{"formula": "Be3CS", "sg": "P3m1, #156", "xc": "PET-MAD-S 1.6+D3(BJ) (machine-learned potential)", "remark": "doubtful: it relaxed to a cell whose proportions differ from the given one's by over 8%", "bulk elastic modulus [GPa]": 80}
{"formula": "MgCdZnO3", "sg": "P1, #1", "case": "P1 ordering, 69% unlike pairs", "xc": "SevenNet-l3i5 (machine-learned potential)", "bulk elastic modulus [GPa]": 110}
{"formula": "spinel MnGa2O4", "xc": "MACE-MPA-0 (machine-learned potential)", "bulk elastic modulus [GPa]": 161}
{"formula": "ordered Zn0.5Hg0.5S", "sg": "P3m1, #156", "xc": "PBE", "bulk elastic modulus [GPa]": 57}